Simulation summary

| crystal | symmetry | system | observed | method | remark | result |
|---|---|---|---|---|---|---|
| InS | I4/mcm | +2.25% uniaxial strain along [110] | unstrained InS (β, orthorhombic, Pnnm): band gap 2.07 eV (indirect) | HSE06 hybrid DFT | - | calculated bandgap energy 0.7 eV |
| Nb1 Ru3 Ti2 | P4/mmm, #123 | - | - | DFT (PBEsol) | - | formation enthalpy -0.6 eV per atom |
| Ge1 Hf2 O8 Si1 | Cmm2, #35 | - | - | PET-OMat-S (machine-learned potential) | - | modulus of rigidity (Hill average) 120.9 GPa; modulus of elasticity (Hill average) 304.8 GPa; VRH Poisson's ratio 0.260; aggregate compressional wave velocity VP 7.029 km/s; polycrystalline shear wave velocity 4.002 km/s; Debye temperature (elastic) 600.4 K |
| Cd1 Mn1 O4 Zn2 | P3m1, #156 | constrained to the MgCdZn2O4 lattice | - | DFT (PBE) | - | average nearest-neighbor distance ⟨dNN⟩ 2.017 Å; average of the 4 shortest interatomic distances from the Mn site 2.026 Å |
| α-SnO | P4/nmm | - | - | optB86b-vdW | - | wavenumber of the lowest-lying optical phonon at the Brillouin zone centre (negative if imaginary) 112.0 1/cm |
| Te2 Zr1 | - | 2D slab | - | MS2 | - | workfunction 5.0 eV |
| Pb2 Si1 | Imm2, #44 | -1.5% strain applied along the [100] axis | - | LAK | - | mean density of states in a window of roughly ±0.2 eV centred on EF 0.191 states/eV per atom; total energy per atom referenced to zero strain 0.840 meV atom⁻¹; uniaxial normal stress (compression negative) -0.425 GPa |
| Al4 Ir1 Ni1 Ru2 | Pmm2, #25 | - | - | DFT (PBEsol) | - | calculated bandgap energy 0.0 eV |
| Ca3Hg2 | P4/mbm | -0.75% biaxial strain in the (110) plane | - | DFT (PBE) | - | volume 31 Å³/atom |
| SnGeBi2Te5 | R3m | +1.2% biaxial strain in the (0001) plane | - | vdW-DF-cx | doubtful: the gap is so narrow that the bands may be crossed or inverted | calculated bandgap energy 0.0 eV |
| Al1 C2 Mn2 | Cmmm, #65 | - | - | MACE-MPA-0 (machine-learned potential) | doubtful: it relaxed to a cell whose proportions differ from the given one's by over 8% | formation enthalpy 0.2 eV per atom |
| K1 Ni1 O9 P3 | R3, #146 | (11-20)-plane biaxial strain: +1.5%, cell clamped out of plane | - | CHGNet 0.3.0 (machine-learned potential) | - | total energy per atom referenced to zero strain 1.199 meV atom⁻¹; ⟨σ∥⟩ (tension positive) 0.867 GPa |
| Ba1 Cs1 In1 P2 | P-4m2, #115 | - | - | DFT-LDA | doubtful: it includes the strain energy of another functional's geometry | formation enthalpy -0.3 eV per atom |
| Hf1 Mo1 Se2 Te2 | - | 2D slab | - | DFT (PBE) | doubtful | largest local magnetic moment (spin contribution) 0.276 Bohr magnetons |
| Mo1 S1 Se1 | - | 2D slab, in-plane uniaxial ε = -1.5%, ⊥ shortest lattice translation | - | DFT (PBEsol) | doubtful | electron affinity 4.3 eV |
| Ga1 Se1 | P6_3/mmc, #194 | +2% (11-20) biaxial strain | - | PET-OMAD-S (machine-learned potential) | - | total energy per atom referenced to zero strain 5.465 meV atom⁻¹; ⟨σ∥⟩ (tension positive) 2.155 GPa |